First-principles data

We ran r2SCAN on Fe6GaGe [No. 123] (remark: elastically unstable) and found that its elastic constant (C11) is 303 GPa, its elastic constant (C12) is 34.3 GPa, its elastic constant (C13) is 128 GPa, its elastic constant (C33) is 260 GPa, its elastic constant (C44) is 72.2 GPa and its elastic constant (C66) is -13.5 GPa.
When Pt2Ag2Au3 [No. 12] is calculated with r2SCAN, the shear modulus is 37.5 GPa, the Young's modulus is 104 GPa, the Poisson ratio is 0.39, the density is 17 g/cm³, the hydrostatic bulk modulus is 159 GPa and the universal anisotropy index is 1.0.
We ran r2SCAN on SrMg2Au2 [I4/mmm] and found that its field gradient Vzz (Sr) is 3.27 ×10²¹ V/m², its field gradient's asymmetry (Sr) is 0.00, its quadrupole coupling size (Sr) is 24.1 MHz, its highest NQR line (Sr) is 4.02 MHz and its field gradient Vzz (Mg) is 0.03 ×10²¹ V/m².
We ran r2SCAN on Pd3Au12Zn [No. 123] and found that its interband ε2 (0.5 eV) is 45, its interband ε2 (0.75 eV) is 27, its interband ε2 (1 eV) is 16, its interband ε2 (1.25 eV) is 15, its interband ε2 (1.5 eV) is 13 and its interband ε2 (2 eV) is 10.
When CuI2Br4 [No. 1] is calculated with r2SCAN+rVV10, the magnetic moment is 0.00 μB/atom.
When Ca2GaIrO6 [No. 14] is calculated with r2SCAN, the elastic constant (C44) is 102 GPa, the elastic constant (C55) is 71.0 GPa, the elastic constant (C66) is 77.3 GPa, the elastic constant (C15) is -10.6 GPa, the elastic constant (C25) is -5.3 GPa and the elastic constant (C35) is 9.7 GPa.
We ran r2SCAN+U on Bi2CuPdO6 [No. 14] and found that its mean spins with what they induce (Cu) is 1 μB.
When Ba2Zn3In4Ge [P-4m2] is calculated with r2SCAN, the field gradient Vzz (Ba) is -3.67 ×10²¹ V/m², the field gradient's asymmetry (Ba) is 0.55, the quadrupole coupling size (Ba) is 21.0 MHz, the highest NQR line (Ba) is 11.0 MHz, the field gradient Vzz (Ge) is -7.68 ×10²¹ V/m² and the field gradient's asymmetry (Ge) is 0.00.
We ran r2SCAN on indium orthoarsenate [No. 88] and found that its distance to the next valence band is 0.00 eV.
We ran r2SCAN+rVV10 on C8H3B2Br4MnO3 [P-1] and found that its energy above hull is 456 meV/atom, its cohesive energy is 5.12 eV/atom and its density is 2.60 g/cm³.
We ran r2SCAN on SmRhGe [Pnma] and found that its formation energy is -1.01 eV/atom.
We ran r2SCAN on YRuGa2 [No. 62] and found that its absorption of a small sphere in water (400 to 700 nm) is 12 μm²/μm³ and its absorption of a small sphere in water (700 to 1350 nm) is 4.3 μm²/μm³.
When Mg2InNbO6 [No. 146] is calculated with r2SCAN, the formation energy is -2.69 eV/atom.
When ScTiS3 [No. 12] is calculated with r2SCAN, the field gradient Vzz (Sc) is 0.61 ×10²¹ V/m², the field gradient's asymmetry (Sc) is 0.09, the quadrupole coupling size (Sc) is 3.24 MHz, the highest NQR line (Sc) is 0.693 MHz, the field gradient Vzz (Ti) is 2.29 ×10²¹ V/m² and the field gradient's asymmetry (Ti) is 0.93.
We ran r2SCAN+rVV10 shifted to the HSE06 gap on C6H9N7O3 [No. 2] and found that its onset of direct absorption at 1 per μm is 3.50 eV, its theoretical onset above band gap is 0.24 eV, its onset of direct absorption at 10 per μm is 3.56 eV, its direct absorption at 589 nm is 0.00 per μm and its efficiency of an ideal solar cell 0.5 μm thick by direct absorption is 1.3 %.
We ran r2SCAN on NbCoRh [Cmcm] and found that its volume is 13.9 Å³/atom.
We ran r2SCAN on Ni14GeSb [No. 123] and found that its quadrupole coupling size (Sb) is 52.4 MHz and its highest NQR line (Sb) is 15.7 MHz.
When Mn2Hg5 [P4/mbm] is calculated with r2SCAN, the permittivity at 633 nm (ε1) is -13 and the permittivity at 633 nm (ε2) is 28.
We ran r2SCAN on Ti3Fe8Al [No. 156] and found that its volume is 13.1 Å³/atom.
We ran r2SCAN on MgNi2Ga [No. 123] and found that its unscreened plasma energy of free electrons is 6.48 eV, its least unscreened plasma energy over polarisations is 6.10 eV, its lowest plasmon is 15.82 eV, its plasmonic quality −ε1/ε2 at 633 nm is 0.26, its sunlight absorbed by an opaque piece is 40 % and its daylight through a 10 nm film is 40 %.
When CaMg2Ag4Zn [No. 166] is calculated with r2SCAN, the mean Bader basin volume (Ca) is 14.9 Å³, the mean Bader basin volume (Mg) is 7.4 Å³, the mean Bader basin volume (Ag) is 28.5 Å³ and the mean Bader basin volume (Zn) is 15.1 Å³.
When Np2VCl8 [No. 12] is calculated with HSE06, the sizes of the largest moments within atomic spheres (Np) is 3.67 μB and the sizes of the largest moments within atomic spheres (V) is 2.50 μB.
When aluminum orthovanadate [No. 12] is calculated with r2SCAN shifted to the HSE06 gap, the refractive index at 589 nm (at 32° from c) is 2.19, the refractive index at 589 nm (along b) is 2.25 and the refractive index at 589 nm (at 49° from a) is 2.36.
When Cs2S5O16 [P21] is calculated with r2SCAN, the bulk modulus is 14 GPa.
We ran r2SCAN on Au3InBi [No. 11] (remark: elastically unstable) and found that its elastic constant (C44) is -9.8 GPa, its elastic constant (C55) is 20.7 GPa, its elastic constant (C66) is -2.3 GPa, its elastic constant (C15) is -7.0 GPa, its elastic constant (C25) is 6.9 GPa and its elastic constant (C35) is 7.1 GPa.
We ran r2SCAN on La7Pt3 [No. 186] and found that its mean Bader charge (La) is 0.90 e and its mean Bader charge (Pt) is -2.10 e.
When CsSbH2Cl8 [P-1] is calculated with r2SCAN+rVV10, the electrons per atom (filled shells, Cs 5p) is 6.0, the band centre from the valence band top (filled shells, Cs 5p) is -5.73 eV, the electrons per atom (filled shells, Sb 5s) is 1.3, the band centre from the valence band top (filled shells, Sb 5s) is -10.03 eV, the electrons per atom (filled shells, Sb 5p) is 2.2 and the electrons per atom (filled shells, H 1s) is 0.4.
We ran r2SCAN+rVV10 on KCaErCl6 [No. 163] and found that its electron mass (in the ab plane) is 2.3 m_e and its electron mass (along c) is 7.5 m_e.
When AgCuCdGeSe4 [No. 82] is calculated with r2SCAN+rVV10, the electron mass (in the ab plane) is 0.048 m_e and the electron mass (along c) is 0.057 m_e.
We ran r2SCAN + SOC on MnIr3 [No. 25] and found that its magnetic anisotropy constant is 8.42 MJ/m³ and its magnetic anisotropy energy is 2.9 meV per magnetic atom.
When PdSiSeS2 [C2/m] is calculated with r2SCAN+rVV10, the energy above hull is 36 meV/atom, the cohesive energy is 4.19 eV/atom and the density is 4.24 g/cm³.
We ran r2SCAN on ScRu6As4 [No. 187] and found that its plasma frequency is 2.81 eV, its rms Fermi velocity is 3.17 ×10⁵ m/s, its resistivity times mean free path is 21.6 ×10⁻¹⁶ Ω m², its lowest plasma frequency is 1.93 eV, its highest plasma frequency is 4.03 eV and its resistivity times mean free path along best axis is 10.8 ×10⁻¹⁶ Ω m².